Ir/Ru/Ir via interface, fcc Ir(111) on both sides, with 2 atomic planes of hcp Ru(0001), listed from the bottom up, strained by up to 0.4%, close-packed rows parallel, the two leads aligned by r2SCAN (remark: an idealized interface) -> layer spacing where the lower iridium meets the ruthenium 2.17 Å, minimum Ir–Ru separation between Ru and the underlying Ir 2.68 Å
fcc Ir(111)/Ta-terminated NaCl-type TaN(111) (7 atomic layers)/fcc Ir(111) stack, listed from the bottom up, matched at 4:3:4 surface cells, strained by up to 0.7%, each crystal's close-packed rows turned from the last one's by 30° then 30°, the two leads twinned by r2SCAN (remark: an idealized interface) -> d between TaN and overlying iridium 2.22 Å, minimum N–Ir separation across the TaN/upper Ir interface 3.57 Å, minimum Ta–Ir separation across the TaN/upper Ir interface 2.47 Å
CsCl-type RhAl(110) / NaCl-type TaN(111) (7 atomic planes, Ta-terminated) / CsCl-type RhAl(110) junction, listed from the bottom up, matched at 8:12:8 surface cells, strained by up to 2.9%, each crystal's close-packed rows turned from the last one's by 7° then 7° by r2SCAN (remark: an idealized interface; a layer is distorted or partly rebuilt) -> interlayer spacing at the bottom RhAl/TaN interface 2.37 Å, nearest-neighbor Al-N distance (shortest) across the lower TaN/RhAl interface 3.77 Å, nearest-neighbor Al-Ta distance (shortest) across the lower TaN/RhAl interface 2.69 Å, nearest-neighbor Rh-N distance (shortest) across the lower TaN/RhAl interface 3.52 Å, nearest-neighbor Rh-Ta distance (shortest) across the lower TaN/RhAl interface 2.53 Å
bcc Ta(110) / Si-terminated fluorite CoSi2(111) junction, listed from the bottom up, matched at 8:5 surface cells, strained by up to 0.8%, each crystal's close-packed rows turned from the last one's by 25° by r2SCAN (remark: an idealized interface) -> d_int between the lower Ta and the upper CoSi₂ 2.08 Å, shortest Ta–Si bond across the interface of lower Ta and upper CoSi₂ 2.45 Å, shortest Ta–Co bond across the interface of lower Ta and upper CoSi₂ 2.79 Å
the bcc Mo(110) / 6 atomic planes of rock-salt TiN(001) / bcc Mo(110) junction, listed from the bottom up, matched at 7:5:7 surface cells, strained by up to 2.6%, each crystal's close-packed rows turned from the last one's by 9° then 9° by r2SCAN (remark: an idealized interface) -> d between TiN and overlying molybdenum 2.13 Å, minimum N–Mo separation across the TiN/upper Mo interface 2.12 Å, minimum Ti–Mo separation across the TiN/upper Mo interface 2.55 Å
fcc Rh(111) / 1 atomic plane of bcc Mo(110) / fcc Rh(111) junction, listed from the bottom up, matched at 6:5:6 surface cells, strained by up to 3%, each crystal's close-packed rows turned from the last one's by 19° then 19°, the two leads twinned by r2SCAN (remark: an idealized interface; a layer is distorted or partly rebuilt) -> layer spacing where the lower rhodium meets the molybdenum 2.16 Å, minimum Rh–Mo separation between Mo and the underlying Rh 2.62 Å
Rh/ZrN/Rh sandwich with fcc (111) metal and a 4-plane B1 ZrN(001) interlayer, listed from the bottom up, matched at 5:3:5 surface cells, strained by up to 1.6%, each crystal's close-packed rows turned from the last one's by 14° then 14°, the two leads aligned by r2SCAN (remark: an idealized interface) -> d_int (lower Rh to ZrN) 2.61 Å, minimum Rh-N distance at the interface between the lower Rh and the ZrN 3.05 Å, minimum Rh-Zr distance at the interface between the lower Rh and the ZrN 2.60 Å
the C40 NbSi2(0001) / 7 atomic planes of N-terminated rock-salt TiN(111) / C40 NbSi2(0001) junction, listed from the bottom up, matched at 3:7:3 surface cells, strained by up to 3.3%, each crystal's close-packed rows turned from the last one's by 17° then 17° by r2SCAN (remark: an idealized interface) -> interlayer spacing at the bottom NbSi₂/TiN interface 1.67 Å, nearest-neighbor Si-N distance (shortest) across the lower TiN/NbSi₂ interface 1.84 Å, nearest-neighbor Si-Ti distance (shortest) across the lower TiN/NbSi₂ interface 2.92 Å, nearest-neighbor Nb-N distance (shortest) across the lower TiN/NbSi₂ interface 2.08 Å, nearest-neighbor Nb-Ti distance (shortest) across the lower TiN/NbSi₂ interface 2.80 Å
hcp Ru(0001) capped with ThSi₂-type LaSi₂(100), listed from the bottom up, matched at 30:3 surface cells, strained by up to 1.5%, each crystal's close-packed rows turned from the last one's by 26° by r2SCAN (remark: an idealized interface) -> d_int between the lower Ru and the upper LaSi₂ 2.19 Å, shortest Ru–Si bond across the interface of lower Ru and upper LaSi₂ 2.34 Å, shortest Ru–La bond across the interface of lower Ru and upper LaSi₂ 2.55 Å
interface of fcc Al(111) with overlying CsCl-type NiAl(110), listed from the bottom up, matched at 10:6 surface cells, strained by up to 0.7%, each crystal's close-packed rows turned from the last one's by 19° by r2SCAN (remark: an idealized interface) -> d_int between the lower Al and the upper NiAl 2.19 Å, shortest Al-Al distance (between the lower Al and the upper NiAl) 2.63 Å, shortest Al–Ni bond across the interface of lower Al and upper NiAl 2.36 Å
the bcc Mo(110) / Os2Al3-type Ru2Al3(110) junction, listed from the bottom up, matched at 13:3 surface cells, strained by up to 2.3%, each crystal's close-packed rows turned from the last one's by 1° by r2SCAN (remark: an idealized interface) -> d_int between the lower Mo and the upper Ru₂Al₃ 2.32 Å, shortest Mo–Al bond across the interface of lower Mo and upper Ru₂Al₃ 2.61 Å, shortest Mo–Ru bond across the interface of lower Mo and upper Ru₂Al₃ 2.47 Å
fcc Cu(111) / 7 atomic planes of Ta-terminated rock-salt TaN(111) / 3 atomic planes of bcc Ta(110) / fcc Cu(111) junction, listed from the bottom up, matched at 19:13:14:19 surface cells, strained by up to 3.9%, each crystal's close-packed rows turned from the last one's by 10° then 16° then 7°, the two leads aligned by r2SCAN (remark: an idealized interface) -> d_int (lower Cu to TaN) 2.12 Å, minimum Cu-N distance at the interface between the lower Cu and the TaN 3.32 Å, minimum Cu-Ta distance at the interface between the lower Cu and the TaN 2.55 Å
bcc Mo(110)/bcc Ta(110) (4 ML)/bcc Mo(110) trilayer, listed from the bottom up, strained by up to 3.1%, close-packed rows parallel by r2SCAN (remark: an idealized interface) -> layer spacing where the lower molybdenum meets the tantalum 2.27 Å, minimum Mo–Ta separation between Ta and the underlying Mo 2.77 Å
the fcc Rh(111) / 2 atomic planes of hcp Ti(0001) / fcc Rh(111) junction, listed from the bottom up, matched at 16:13:16 surface cells, strained by up to 1%, each crystal's close-packed rows turned from the last one's by 14° then 14°, the two leads twinned by r2SCAN (remark: an idealized interface; a lower structure may exist) -> layer spacing where the lower rhodium meets the titanium 2.11 Å, minimum Rh–Ti separation between Ti and the underlying Rh 2.29 Å
CsCl-type RuAl(110) / NaCl-type TaN(111) (3 atomic planes, Ta-terminated) / CsCl-type RuAl(110) junction, listed from the bottom up, matched at 8:12:8 surface cells, strained by up to 3%, each crystal's close-packed rows turned from the last one's by 7° then 7° by r2SCAN (remark: an idealized interface) -> interlayer distance between TaN and the upper RuAl 2.27 Å, closest N-Al approach between the TaN and the upper RuAl 3.70 Å, closest N-Ru approach between the TaN and the upper RuAl 3.54 Å, closest Ta-Al approach between the TaN and the upper RuAl 2.76 Å, closest Ta-Ru approach between the TaN and the upper RuAl 2.48 Å
B20 CoSi(001) / 7 atomic planes of Ta-terminated rock-salt TaN(111) / B20 CoSi(001) junction, listed from the bottom up, matched at 5:12:5 surface cells, strained by up to 2.7%, each crystal's close-packed rows turned from the last one's by 7° then 7° by r2SCAN (remark: an idealized interface) -> interlayer distance between TaN and the upper CoSi 2.38 Å, closest N-Si approach between the TaN and the upper CoSi 3.35 Å, closest N-Co approach between the TaN and the upper CoSi 3.33 Å, closest Ta-Si approach between the TaN and the upper CoSi 2.41 Å, closest Ta-Co approach between the TaN and the upper CoSi 2.37 Å
the hcp Ru(0001) / D022 Al3Hf(112) junction, listed from the bottom up, matched at 14:3 surface cells, strained by up to 2.9%, each crystal's close-packed rows turned from the last one's by 25° by r2SCAN (remark: an idealized interface) -> d_int between the lower Ru and the upper Al₃Hf 2.22 Å, shortest Ru–Al bond across the interface of lower Ru and upper Al₃Hf 2.41 Å, shortest Ru–Hf bond across the interface of lower Ru and upper Al₃Hf 2.48 Å
the Ir2Si-terminated MnP-type IrSi(101) / 7 atomic planes of N-terminated rock-salt TiN(111) / Ir2Si-terminated MnP-type IrSi(101) junction, listed from the bottom up, matched at 4:14:4 surface cells, strained by up to 1.5%, each crystal's close-packed rows turned from the last one's by 9° then 9°, the two leads aligned by r2SCAN (remark: an idealized interface) -> interlayer spacing at the bottom IrSi/TiN interface 1.76 Å, nearest-neighbor Si-N distance (shortest) across the lower TiN/IrSi interface 1.75 Å, nearest-neighbor Si-Ti distance (shortest) across the lower TiN/IrSi interface 2.78 Å, nearest-neighbor Ir-N distance (shortest) across the lower TiN/IrSi interface 1.96 Å, nearest-neighbor Ir-Ti distance (shortest) across the lower TiN/IrSi interface 2.80 Å
bcc Mo(110) / Zr-terminated CuAl2-type Zr2Si(110) junction, listed from the bottom up, matched at 10:3 surface cells, strained by up to 1.5%, close-packed rows parallel by r2SCAN (remark: an idealized interface) -> d_int between the lower Mo and the upper Zr₂Si 0.80 Å, shortest Mo–Si bond across the interface of lower Mo and upper Zr₂Si 2.51 Å, shortest Mo–Zr bond across the interface of lower Mo and upper Zr₂Si 2.96 Å
junction formed by CsCl-type RuAl(110) on bcc Mo(110), listed from the bottom up, matched at 11:6 surface cells, strained by up to 0.6%, each crystal's close-packed rows turned from the last one's by 9° by r2SCAN (remark: an idealized interface) -> d_int between the lower Mo and the upper RuAl 2.31 Å, shortest Mo–Al bond across the interface of lower Mo and upper RuAl 2.64 Å, shortest Mo–Ru bond across the interface of lower Mo and upper RuAl 2.44 Å
fcc Cu(111) / 3 atomic planes of Ta-terminated WC-type TaN(0001) / fcc Cu(111) junction, listed from the bottom up, matched at 4:3:4 surface cells, strained by up to 0.4%, each crystal's close-packed rows turned from the last one's by 30° then 30°, the two leads twinned by r2SCAN (remark: an idealized interface) -> d_int (lower Cu to TaN) 2.31 Å, minimum Cu-N distance at the interface between the lower Cu and the TaN 3.80 Å, minimum Cu-Ta distance at the interface between the lower Cu and the TaN 2.54 Å
hcp Ru(0001) capped with MnP-type PtSi(010), listed from the bottom up, matched at 16:3 surface cells, strained by up to 2.5%, each crystal's close-packed rows turned from the last one's by 8° by r2SCAN (remark: an idealized interface; a lower structure may exist) -> d_int between the lower Ru and the upper PtSi 2.16 Å, shortest Ru–Si bond across the interface of lower Ru and upper PtSi 2.34 Å, shortest Ru–Pt bond across the interface of lower Ru and upper PtSi 2.64 Å
CsCl-type NiAl(110) / NaCl-type TaN(111) (11 atomic planes, Ta-terminated) / CsCl-type NiAl(110) junction, listed from the bottom up, matched at 8:11:8 surface cells, strained by up to 2.4%, each crystal's close-packed rows turned from the last one's by 8° then 8° by r2SCAN (remark: an idealized interface; a layer is distorted or partly rebuilt; a lower structure may exist) -> interlayer distance between TaN and the upper NiAl 2.28 Å, closest N-Al approach between the TaN and the upper NiAl 3.56 Å, closest N-Ni approach between the TaN and the upper NiAl 3.44 Å, closest Ta-Al approach between the TaN and the upper NiAl 2.64 Å, closest Ta-Ni approach between the TaN and the upper NiAl 2.48 Å
fcc Cu(111) / 4 atomic planes of fcc Ir(111) / fcc Cu(111) junction, listed from the bottom up, matched at 13:12:13 surface cells, strained by up to 2.1%, each crystal's close-packed rows turned from the last one's by 16° then 16°, the two leads aligned by r2SCAN (remark: an idealized interface) -> layer spacing where the lower copper meets the iridium 2.15 Å, minimum Cu–Ir separation between Ir and the underlying Cu 2.56 Å
Ir2Si-terminated MnP-type IrSi(101) / 7 atomic planes of Ta-terminated rock-salt TaN(111) / Ir2Si-terminated MnP-type IrSi(101) junction, listed from the bottom up, matched at 4:12:4 surface cells, strained by up to 3.1%, each crystal's close-packed rows turned from the last one's by 13° then 13°, the two leads aligned by r2SCAN (remark: an idealized interface; a layer is distorted or partly rebuilt; a lower structure may exist) -> interlayer distance between TaN and the upper IrSi 2.16 Å, closest N-Si approach between the TaN and the upper IrSi 3.46 Å, closest N-Ir approach between the TaN and the upper IrSi 3.33 Å, closest Ta-Si approach between the TaN and the upper IrSi 2.71 Å, closest Ta-Ir approach between the TaN and the upper IrSi 2.60 Å
fcc Cu(001) / 4 atomic planes of rock-salt TiN(001) / fcc Cu(001) junction, listed from the bottom up, matched at 13:10:13 surface cells, strained by up to 2.4%, each crystal's close-packed rows turned from the last one's by 15° then 15° by r2SCAN (remark: an idealized interface) -> d between TiN and overlying copper 2.24 Å, minimum N–Cu separation across the TiN/upper Cu interface 2.05 Å, minimum Ti–Cu separation across the TiN/upper Cu interface 2.64 Å
the C40 VSi2(0001) / 7 atomic planes of Ta-terminated rock-salt TaN(111) / C40 VSi2(0001) junction, listed from the bottom up, matched at 3:7:3 surface cells, strained by up to 3.1%, each crystal's close-packed rows turned from the last one's by 18° then 18° by r2SCAN (remark: an idealized interface) -> interlayer distance between TaN and the upper VSi₂ 2.26 Å, closest N-Si approach between the TaN and the upper VSi₂ 3.59 Å, closest N-V approach between the TaN and the upper VSi₂ 3.67 Å, closest Ta-Si approach between the TaN and the upper VSi₂ 2.46 Å, closest Ta-V approach between the TaN and the upper VSi₂ 2.56 Å
the fcc Cu(111) / Os2Al3-type Os2Al3(110) junction, listed from the bottom up, matched at 12:2 surface cells, strained by up to 2.3%, each crystal's close-packed rows turned from the last one's by 12° by r2SCAN (remark: an idealized interface) -> d_int between the lower Cu and the upper Os₂Al₃ 2.22 Å, shortest Cu–Al bond across the interface of lower Cu and upper Os₂Al₃ 2.42 Å, shortest Cu–Os bond across the interface of lower Cu and upper Os₂Al₃ 2.45 Å
Ta(bcc)/Ru(hcp) interface in the (110)/(0001) orientation, listed from the bottom up, matched at 9:11 surface cells, strained by up to 0.1%, each crystal's close-packed rows turned from the last one's by 5° by r2SCAN (remark: an idealized interface) -> interfacial separation between the underlying Ta and the overlying Ru 2.28 Å, shortest distance from Ta atoms in the lower slab to Ru atoms in the upper slab 2.58 Å
C11b WSi2(110) / 4 atomic planes of bcc Ta(110) / C11b WSi2(110) junction, listed from the bottom up, matched at 3:7:3 surface cells, strained by up to 1.9%, each crystal's close-packed rows turned from the last one's by 6° then 6° by r2SCAN (remark: an idealized interface) -> interlayer spacing (between the lower WSi2 and the Ta) 2.32 Å, minimum Si–Ta separation between the underlying WSi₂ and the Ta film 2.62 Å, minimum W–Ta separation between the underlying WSi₂ and the Ta film 2.74 Å
hcp Ru(0001) / C11b MoSi2(110) junction, listed from the bottom up, matched at 3:1 surface cells, strained by up to 1.9%, close-packed rows parallel by r2SCAN (remark: an idealized interface) -> d_int between the lower Ru and the upper MoSi₂ 2.17 Å, shortest Ru–Si bond across the interface of lower Ru and upper MoSi₂ 2.36 Å, shortest Ru–Mo bond across the interface of lower Ru and upper MoSi₂ 2.69 Å
bcc W(110) / one sheet of 2H-TaS2 / bcc W(110) junction, listed from the bottom up, matched at 11:8:11 surface cells, strained by up to 2%, each crystal's close-packed rows turned from the last one's by 11° then 11°, taking the sheet's zigzag rows by r²SCAN+rVV10 (remark: an idealized interface) -> interlayer spacing (between the 2H-TaS2 and the upper W) 2.29 Å, shortest S-W distance (between the 2H-TaS2 and the upper W) 2.42 Å, shortest Ta-W distance (between the 2H-TaS2 and the upper W) 3.72 Å